r2SCAN predicts that Sm$_3$Os (space group Pnma, no. 62) has a mass per unit volume of 9.41 g/cc, an energy above the convex hull of competing phases of -10 meV per atom and an electronic DOS g(E$_F$) of 0.74 per eV per atom.
r2SCAN+rVV10 gives NaLi$_2$GaP$_2$ (space group Pmc2$_1$, no. 26) a mass per unit volume of 2.80 g/cc, an energy above the convex hull of competing phases of 68 meV per atom and an energy of cohesion of 3.05 eV/atom.
r2SCAN+rVV10 predicts that Ag$_2$PdCl$_6$ (space group R$\bar{3}$, no. 148) has a mass per unit volume of 4.52 g/cc, an energy above the convex hull of competing phases of -20 meV per atom and an energy of cohesion of 2.74 eV/atom.
r2SCAN+U gives YFeF$_6$ (space group R$\bar{3}$, no. 148) a mass per unit volume of 3.41 g/cc and an energy above the convex hull of competing phases of 57 meV per atom.
r2SCAN+U gives CrReO$_4$ (space group Cmmm, no. 65) a mass per unit volume of 8.00 g/cc, an energy above the convex hull of competing phases of 51 meV per atom and an electronic DOS g(E$_F$) of 0.07 per eV per atom.
r2SCAN predicts that Ta$_6$Ni$_4$C$_5$ (space group P4/mmm, no. 123) (no spin) has a mass per unit volume of 13.27 g/cc, an energy of cohesion of 7.45 eV/atom and an electronic DOS g(E$_F$) of 0.43 per eV per atom.
r2SCAN gives Rb2NpF6 (space group Cmcm) a mass per unit volume of 5.52 g/cc, an energy above the convex hull of competing phases of -37 meV per atom and an energy of cohesion of 4.87 eV/atom.
r2SCAN+U gives Co$_2$Mn$_3$O$_8$ (space group R3m, no. 160) a mass per unit volume of 4.86 g/cc. When Co2Mn3O8 (orthorhombic, Pmn21) is measured, the density is 5.13 g/cm³.
r2SCAN+rVV10 gives PuO$_2$(OH)$_2$ (space group Pc, no. 7) a mass per unit volume of 6.15 g/cc, an energy above the convex hull of competing phases of 63 meV per atom and an energy of cohesion of 4.78 eV/atom.
r2SCAN+U+rVV10 predicts that ordered K$_{0.6}$Na$_{0.4}$MnO$_2$ (space group Pmmn, no. 59) has a mass per unit volume of 4.13 g/cc and an energy above the convex hull of competing phases of 10 meV per atom.
PBE gives KRuO$_3$ (space group Cmcm, no. 63) a mass per unit volume of 4.54 g/cc, an energy above the convex hull of competing phases of 120 meV per atom, an energy of cohesion of 4.53 eV/atom and an electronic DOS g(E$_F$) of 0.53 per eV per atom.
r2SCAN+rVV10 predicts that PtI$_2$ (space group C2/m, no. 12) has a mass per unit volume of 7.39 g/cc and an energy of cohesion of 3.13 eV/atom. When PtI2 (P21/c) is measured, the density is 7.65 g/cm³. When PtI2 (phase not stated) is measured, the cohesive energy is 2.87 eV per atom (heats of formation).
r2SCAN predicts that Rb$_2$AuSn (space group Cmcm, no. 63) has a mass per unit volume of 4.85 g/cc, an energy above the convex hull of competing phases of 138 meV per atom, an energy of cohesion of 2.26 eV/atom and an electronic DOS g(E$_F$) of 0.57 per eV per atom.
r2SCAN predicts that Cu$_2$CdO$_2$ (space group I$\bar{4}$2d, no. 122) has a mass per unit volume of 6.22 g/cc, an energy above the convex hull of competing phases of 107 meV per atom and an energy of cohesion of 3.61 eV/atom.
PBE gives BaCr(BO3)(CO3) (space group R3c) a mass per unit volume of 4.11 g/cc, an energy above the convex hull of competing phases of 55 meV per atom and an energy of cohesion of 6.07 eV/atom.
r2SCAN predicts that Ti$_2$NbRh (space group P4/mmm, no. 123) has a mass per unit volume of 7.59 g/cc, an energy above the convex hull of competing phases of 50 meV per atom, an energy of cohesion of 5.76 eV/atom and an electronic DOS g(E$_F$) of 1.02 per eV per atom.